First-principles data

formula & case & theory & remark & migration barrier into a neighboring Ta vacancy [eV] \\
\hline
B-for-Ta substitution in amorphous Ta$_{4}$N & mean over sites & DFT-r2SCAN & not checked against measurements; a learned potential made the glass; sites were chosen for an easy hop of the host's atom & 1.11 \\
B-for-Ta substitution in amorphous TaC & mean over sites & RPBE on r²SCAN geometries & not checked against measurements; a learned potential made the glass; sites were chosen for an easy hop of the host's atom & 0.96 \\
La on Ta's site in amorphous Ta75Si25 & mean over sites & PBEsol on r²SCAN geometries & not checked against measurements; a learned potential made the glass; only 1 site gave a value; sites were chosen for an easy hop of the host's atom & 0.17 \\